Computed values

When Mg0.5Zn0.5O (alloy) is measured, the band gap is 4.5 eV (film, metastable solid solution). Calculations on MgZnO2 (R3m) with PBE0@PBE yield a calculated band gap E_g of 4.21 eV.
Calculations on ordered CdW₀.₅Mo₀.₅O₄ (No. 3) (-2.4% uniaxial strain along [001]) with DFT-PBEsol yield a calculated band gap E_g of 2.53 eV.
Measurements on Ga0.8In0.2As (alloy, F-43m) find a band gap of 1.13 eV (film, 300 K, direct, epitaxial single crystal on (100) GaAs, n = 1e17 to 1e18 cm-3, electroreflectance). Calculations on InGa4As5 (I-4m2) with revPBE+D3(BJ) yield a calculated band gap E_g of 0.25 eV.
With GW (G0W0@PBE), we obtain for NbVO₅ (No. 8) (+3% biaxial strain in the (001) plane) a calculated band gap E_g of 3.07 eV.
With rSCAN, we obtain for GaGe (No. 216) (on the lattice of SnGe) a calculated band gap E_g of 0.00 eV.
With DFT-HSE06, we obtain for ordered In₀.₅Al₀.₅As₀.₅Sb₀.₅ (No. 115) a calculated band gap E_g of 0.81 eV.
Calculations on SrPbSn₂O₆ (No. 121) with PBE+D3 yield a calculated band gap E_g of 1.06 eV.
Calculations on MnNi₂Zn (No. 47) (+4.5% shear strain between [010] and [100]) with DFT-PBE yield a calculated band gap E_g of 0.00 eV.